Simulation summary

With rev-vdW-DF2, we obtain for the band of the C-H stretch of CH2 bonded to C and three Ru (the lower in wavenumber of 2 such; one mode per cell) at the reacting site before the step Et* + H* → C2H6 (earlier: C2H6 dissociates at a bond to H) on bare Ru(0001) (1.0 nm² cell) (remark: not checked against measurements) a surface-normal component of the infrared intensity per cell of 2.6 km/mol.
With r2SCAN+rVV10, we obtain for the band of the Si-H stretch of SiH bonded to three Si (2 modes per cell) at the reacting site before the step Si-H* + HfCp(NMe2)3 → Si-Hf(C5H5)(NMe2)2* + HNMe2 on Si(100)-(2×1), with one H on each dimer atom (1.2 nm² cell) (remark: not checked against measurements; this method's intensities are noisy on Si and Ge, and weak ones by twofold or more) a surface-normal component of the infrared intensity per cell of 34 km/mol.
Calculations on the band of the Si-Si stretch of SiH3 bonded to Si (mixed with the motion of the slab's own bonds; one mode per cell) at the reacting site after the step SiH4(g) → SiH3* + H* (at the two atoms of one dimer (bare Si and bare Si)) on clean Si0.5Ge0.5(001)-2×1 (in-plane cell area of 2.5 nm²) with DFT (PBEsol) (remark: not checked against measurements; the product may have lower forms) yield a surface-normal component of the infrared intensity per cell of 0.3 km/mol.
Calculations on the band of the antisymmetric Si-N stretch of NH bonded to two Si (mixed with the Si-O stretch of OH bonded to Si; 2 modes per cell) on a-Si2N2O surface (1.7 NH2 nm⁻², 3.4 OH nm⁻², 3.4 NH nm⁻²) (in-plane cell area of 1.2 nm²) with DFT (PBEsol) (remark: not checked against measurements; one small patch, and a learned potential made the glass; rough, from few k-points) yield an infrared intensity per cell, sum of the two in-plane polarizations of 120 km/mol.
With DFT (PBEsol), we obtain for the band of the O-H stretch of OH bonded to Hf (one mode per cell) at the reacting site before the step O-H* + SiMe3Cl → O-SiMe3* + HCl on OH-covered monoclinic HfO2(-111) (2.3 terminal OH nm⁻², 2.3 bridging OH nm⁻²) (in-plane cell area of 1.3 nm²) (remark: not checked against measurements; rough, from few k-points) an infrared intensity per cell, sum of the two in-plane polarizations of 9.7 km/mol.
Calculations on the band of the N-H stretch of NH2 bonded to Hf and Si (the higher in wavenumber of 2 such; one mode per cell) at the reacting site after the step N-H* + HfCl4 → N-HfCl3* + HCl on α-cristobalite SiO2(101) surface with 4.9 NH2/nm² (in-plane cell area of 1.6 nm²) with DFT (PBEsol) (remark: not checked against measurements; one of several forms of this termination; the product may have lower forms) yield a surface-normal component of the infrared intensity per cell of 11 km/mol.
Calculations on the band of the wag of NH2 bonded to Si (3 modes per cell) on (0001) surface of β-Si3N4 bearing 6.0 NH2 and 6.0 NH per square nanometer (in-plane cell area of 1.5 nm²) with DFT (PBEsol) (remark: not checked against measurements; less sure, as it couples to atoms that were held; rough, from few k-points) yield an infrared intensity per cell, sum of the two in-plane polarizations of 2.4 km/mol.
With r2SCAN+rVV10, we obtain for the band of the bend of OH bonded to two Al (the 4th highest in wavenumber of 4 such; 3 modes per cell) at the reacting site after the step O-H* + Hf(MeCp)2Me(OMe) → O-Hf(MeCp)2(OMe)* + CH4 on hydroxylated α-Al2O3(0001) (15.3 bridging OH/nm²) (in-plane cell area of 1.4 nm²) (remark: not checked against measurements; the product may have lower forms; less sure, as it couples to atoms that were held) a surface-normal component of the infrared intensity per cell of 6.5 km/mol.
Calculations on the band of the symmetric stretch of H bonded to two Si (one mode per cell) at the reacting site after the step Si2H6(g) → Si2H5* + H* (at the two atoms of one dimer (bare Si and bare Si)) on clean Si0.75Ge0.25(001)-2×1 (in-plane cell area of 2.4 nm²) with DFT (PBEsol) (remark: not checked against measurements; the product may have lower forms; rough, from few k-points) yield an infrared intensity per cell, sum of the two in-plane polarizations of 50 km/mol.
With rev-vdW-DF2, we obtain for the band of the O-H stretch of weakly hydrogen-bonded OH bonded to three La (one mode per cell) on hexagonal La2O3(0001) hydroxylated to 10.0 OH groups per nm² (in-plane cell area of 1.2 nm²) (remark: not checked against measurements; one of several forms of this termination) a surface-normal component of the infrared intensity per cell of 6.0 km/mol.
With DFT (PBEsol), we obtain for the band of the wag of NH2 bonded to Ga (mixed with the rock of NH2 bonded to Ga; the highest in wavenumber of 3 such; 6 modes per cell) on (0001) surface of GaN with three quarters of the outermost gallium atoms bonded to NH2 and the remainder to NH3 (in-plane cell area of 1.0 nm²) (remark: not checked against measurements; the slab has an unscreened polarization field) a surface-normal component of the infrared intensity per cell of 59 km/mol.
Calculations on the band of the Si-H stretch of SiH3 bonded to Si (the higher in wavenumber of 2 such; one mode per cell) at the reacting site after the step Si2H6(g) → Si2H5* + H* (at neighbouring atoms of two dimers in one row (bare Ge and bare Ge)) on Ge(001)-2×1 surface without adsorbates (in-plane cell area of 2.6 nm²) with DFT (PBEsol) (remark: not checked against measurements; the product may have lower forms) yield a surface-normal component of the infrared intensity per cell of 5.8 km/mol.